r2SCAN predicts that Ra$_{2}$LaOsO$_{6}$ [Fm$\bar{3}$m] (biaxial ε$_{∥}$ = +2%, (001) plane) has a density of 8.651 g/cm³, a mean distance to the nearest neighbour of 2.244 Å, a shortest distance from Os to its first shell of neighbours of 1.971 Å, a longest distance from Os to its first shell of neighbours of 2.005 Å and a strain normal to the (001) plane of -1.079 %.

PET-OMat-S+D3(BJ) (machine-learned potential) predicts that Mg2SbP3 [Cmc21] (remark: without LO-TO splitting) has a highest zone-center phonon of 362 cm-1.

PBEsol predicts that Mn2Fe5Al [I4/mmm] has an elastic Debye temperature of 491.3 K.

SCAN0 predicts that He [Im$\bar{3}$m] (external pressure of 2 GPa) has a computed band gap of 22.3 eV.

HSE06 predicts that ZnPtSn [F$\bar{4}$3m] has a density of states within about 0.2 eV of the Fermi level of 0.328 states/eV per atom, a mean Fermi velocity of 12.79 10⁵ m/s, a shear modulus (Hill average) of 26.00 GPa, a Young's modulus (Hill average) of 72.69 GPa, an elastic constant C11 of 145.1 GPa and an elastic constant C12 of 105.1 GPa.

HSE06 gives Ti$_{2}$Rh$_{2}$Co$_{2}$ZnAl [Imma] (remark: doubtful: it includes the strain energy of another functional's geometry) a formation energy of -0.7 eV/atom.

PBEsol predicts that PdAg$_{2}$Cu$_{3}$Sn$_{6}$ [P3m1] has a density of states within about 0.4 eV of the Fermi level of 0.360 states/eV per atom.

r2SCAN predicts that K$_{3}$SeO$_{4}$F [I4/mcm] (shear strain of +0.75% between the [100] and [001] directions) has an energy relative to the unstrained cell of 0.073 meV/atom and a shear stress of 0.189 GPa.

rVV10 predicts that C28H14O6 [P21/c] has a formation energy of -0.3 eV/atom.

r2SCAN gives CaPdGa [P2$_{1}$/c] (biaxial ε$_{∥}$ = +2%, (100) plane) a volume of 21 Å³/atom.

TASK gives RaAgSF [P4/nmm] (+3% strain along [001], no Poisson relaxation) a hole mass (harmonic mean over directions) of 1.072 m_e.

LDA predicts that Au6NiBi [P4/mmm] (remark: doubtful: it includes the strain energy of another functional's geometry) has a formation energy of 0.1 eV/atom.

optB88-vdW gives AlVSe$_{4}$ [P2/m] (fixed AlTaSe$_{4}$ cell) a magnetic moment of 0.1 μB/atom.

r2SCAN predicts that In2Te [Cmcm] (at 2 GPa) has a longest distance from In to its first shell of neighbours of 3.131 Å and a change in volume of -5.582 %.

PBEsol gives Fe$_{2}$Co$_{4}$AlGa [P4/nmm] a formation energy of -0.3 eV/atom.

r2SCAN gives InCo$_{2}$AsP [Fmm2] (fixed MgCo$_{2}$AsP cell) a computed band gap of 0.0 eV.

AM05 gives Ba$_{2}$Co$_{3}$O$_{5}$ [Immm] (remark: doubtful: it includes the strain energy of another functional's geometry) a formation energy of -1.5 eV/atom.

PBEsol gives Rb$_{3}$SbO$_{4}$ [Imm2] (fixed Cs$_{3}$SbO$_{4}$ cell) an electron effective mass of 0.46 m_e.

PBEsol gives MnCo$_{3}$Pd [Imm2] (biaxial ε$_{∥}$ = -3.6%, (010) plane) (remark: doubtful) a magnetic moment of 0.5 μB/atom.

r2SCAN gives SrCu2O2 [I41/amd] (+1.5% biaxial strain in the (110) plane) (remark: doubtful: two programs disagree under PBEsol) a mean in-plane stress, positive in tension of 2.071 GPa.

PET-OMat-S (machine-learned potential) gives V$_{4}$Ta$_{5}$ [I4/mmm] a volume of 16 Å³/atom.

PBEsol gives CdSe [P63/mmc] a density of states within about 0.2 eV of the Fermi level of 0.054 states/eV per atom.

r2SCAN predicts that Fe$_{2}$PtB$_{2}$ [P4/mbm] has a magnetic moment of 1.1 μB/atom.

MACE-MPA-0 (machine-learned potential) gives TiSn$_{3}$S$_{8}$ [R$\bar{3}$m] a shear modulus (Hill average) of 26.60 GPa, a Young's modulus (Hill average) of 67.39 GPa, an elastic constant C11 of 91.14 GPa, an elastic constant C12 of 30.48 GPa, an elastic constant C13 of 25.71 GPa and an elastic constant C33 of 88.05 GPa.